DFT results

When NaGeP (P6₃mc, No. 186) is calculated with AM05, the hole mass (harmonic mean over directions) is 0.431 m_e.

When FeCd₂Ag (P4/mmm, No. 123) is calculated with r2SCAN meta-GGA (remark: doubtful: the differences between the cells may be largely numerical noise or rounding; without LO-TO splitting), the highest zone-center phonon frequency is 189 cm⁻¹.

We ran HSE06 hybrid DFT on SrSnSSe (Pmm2, No. 25) and found that its calculated band gap is 0.66 eV.

When La₂IrNi (R3m, No. 160) is calculated with vdW-DF2, the volume is 30.1 Å³ per atom.

When ordered In₀.₅Al₀.₂₅Ga₀.₂₅S (Cm, No. 8) ((010) plane strained biaxially by -0.5%) is calculated with DFT (PBEsol) (remark: doubtful), the mean electronic relative permittivity is 9.771 and the long-wavelength refractive index (mean over directions) is 3.126.

When cubic antiperovskite Ca₃NBi (pressure: 0.5 GPa) is calculated with DFT (PBEsol), the lowest optical phonon at the zone centre (negative if imaginary) is 98.51 cm⁻¹, the mean lattice thermal conductivity at 300 K is 5.076 W/(m K) and the mean lattice thermal conductivity at 300 K with a single isotope of each element is 5.141 W/(m K).

When V₄GaGeC₂ (P-6m2, No. 187) is calculated with DFT (PBEsol), the elastic constant C33 is 324.9 GPa, the elastic constant C44 is 161.7 GPa, the Poisson's ratio (Hill average) is 0.234, the longitudinal speed of sound in a polycrystal is 7.419 km/s, the transverse speed of sound in a polycrystal is 4.373 km/s and the elastic Debye temperature is 638.2 K.

When GaAl3P3As (Pm) is calculated with DFT (PBEsol), the calculated band gap is 1.28 eV.